DFT results

formula, symmetry, case, theory, remark, result
"aqueous conversion of [In(NH3)3(OH)(H2O)2]²⁺ (octahedral, singlet) to [In(NH3)3(OH)(H2O)]²⁺ (trigonal bipyramidal, singlet)", -, balanced by liquid water, PBE0-D3(BJ)/SMD//B3LYP-D4 with no outer waters, not checked against measurements, Gibbs energy change under standard-state conditions at 25 °C 8.3 kJ/mol
zinc-blende GeSi, F-43m, "Zr on Si's site, ordered model, neutral, Zr relaxed off the site, 1e20 defects/cm³", r²SCAN + T-matrix and Boltzmann transport, "this method missed its lab check; the real, disordered material conducts heat much less well", κ_L reduction at room temperature 73 %; 300 K thermal resistivity rise due to defects 21 m K/kW
clean Cu(111) surface, -, "Cl atom (bonded to 3 Cu of the surface; one of 2 alike) of reacted SO2Cl2 (split into O2S (on Cu) and 2 × Cl (on Cu)), coverage 1.14 per nm²", r²SCAN on r²SCAN+rVV10 geometries, other products may be lower, "Bader effective charge of chlorine in the ground state -0.54 e; Bader atomic charge q(Cl) in the core-hole final state, hole charge counted -0.02 e; core-hole-induced increase in the adsorbate's Bader electron count (overestimates CT) 0.62"
"TiN(111) terminated by a full O overlayer where the next N plane would sit, with one H per three O", -, "tricarbonyl(1,3-cyclohexadiene)ruthenium adsorbed, 0.93 nm² cell", optB88-vdW//r²SCAN+rVV10, not checked against measurements, "energy of molecular adsorption, with negative values meaning bound -0.96 eV"